Calculated properties

PBE predicts that Li3PS2Se2 (space group Fmm2) has a hole mass (harmonic mean over directions) of 1.199 m_e, a shear modulus (Hill average) of 11.77 GPa and a Young's modulus (Hill average) of 31.29 GPa.
LDA predicts that CdI2-type MgI2 has a hole mass (harmonic mean over directions) of 0.648 m_e.